With r²SCAN+rVV10, we obtain for Ba2Sn in Pnma a net magnetization of 0.0 μ_B/atom. Calculations on PdAu2O4 in I4_1/a with r²SCAN yield a formation energy of -0.3 eV per atom.